pristine β-Si3N4(0001), Si atom (in Cl2HSi; bonded to H and 2 Cl, and to N of the surface) of reacted SiHCl3 (split into Cl2HSi (on N and Si) and Cl (on Si)), coverage 0.67 per nm² by r²SCAN ΔSCF on r²SCAN+rVV10 geometries (remark: its lab check passed, but had no case like this; the surface is metastable, as it has a lower form; other products may be lower) -> core-level Si 2p3/2 binding energy (from the vacuum level of the adsorbate-free surface, calibrated to one measured line) 108.40 eV, core-level Si 2p3/2 binding-energy shift (relative to the substrate's own line) 1.59 eV, initial-state part of the Si 2p3/2 shift (relative to the substrate's own line) 1.45 eV, final-state (screening) part of the Si 2p3/2 shift (relative to the substrate's own line) 0.14 eV
hydrogen-passivated Si(100)-2×1 surface with a single H on every dimer atom, surface Si atom (bonded to H and 3 Si, and to Co of the adsorbate; 0.1 Å below the adsorbate-free surface's top heavy atom) beside the adsorbed product of the step Si-H* + CoCp(CO)2 → Si-Co(CO)2* + CpH, coverage 0.85 per nm² by HSE06 ΔSCF on r²SCAN+rVV10 geometries (remark: its lab check passed, but had no case like this; the product may have lower forms) -> core-level Si 2p3/2 binding energy (from the vacuum level of the adsorbate-free surface, calibrated to one measured line) 104.48 eV, core-level Si 2p3/2 binding-energy shift (relative to the substrate's own line) 0.57 eV
bare TiSi2 (001) substrate (C54 phase), surface Si atom (bonded to 2 Si and 3 Ti, and to C of the adsorbate; 0.1 Å below the adsorbate-free surface's top heavy atom) beside intact adsorbed CH2, coverage 0.64 per nm² by r²SCAN ΔSCF on r²SCAN+rVV10 geometries (remark: its lab check passed, but had no case like this; the thin slab distorts; the surface is metastable, as it has a lower form) -> core-level Si 2p3/2 binding energy (from the Fermi level, calibrated to one measured line) 99.43 eV, core-level Si 2p3/2 binding-energy shift (relative to the substrate's own line) 0.45 eV, initial-state part of the Si 2p3/2 shift (relative to the substrate's own line) 0.45 eV, final-state (screening) part of the Si 2p3/2 shift (relative to the substrate's own line) 0.00 eV